Task: estimate the DFT (PBEsol) result for a single Ir adatom at an A-type step on Ir(111) with Bi in every other edge site (remark: the same calculation in r2SCAN+rVV10 missed its lab check on metal adatoms; the adatom is metastable, as it's lower once it enters or rearranges the surface; the added element's arrangement is assumed).
Answer: adsorption energy at the step's foot, from the free atom (negative if bound) -7.297 eV

Task: estimate the ωB97M-V//ωB97X-D3(BJ) result for the ionizing electron–SiCl2(OH2) collision producing SiCl2 + H2O⁺ + 2e in the gas phase (remark: not checked against measurements).
Answer: thermochemical threshold energy at 0 K 12.95 eV

Q: What does RPBE//r2SCAN+rVV10 give for the reaction Zn(py)* + 2 F* → Zn vacancy + ZnF2(py)(g) (py = pyridine) at a top Zn atom (originally bonded to 5 F) on ZnF2 (110) surface (surface unit cell of 1.65 nm²) (remark: not checked against measurements)?
A: The desorption energy of the etch product is 1.79 eV.

Task: estimate the PBEsol ΔSCF on r2SCAN geometries result for interstitial O in HfZrO4 (Pc) (polar orthorhombic phase, Hf and Zr in alternate (001) planes, charge -2, atom: O with 3 Zr at 2.09 to 2.85 Å, 1 Hf at 2.10 Å and 6 O at 2.30 to 2.70 Å, part of the defect) (remark: such values missed their lab check).
Answer: core-level O 1s binding-energy shift (relative to the mean over O's sites in the perfect crystal) -1.06 eV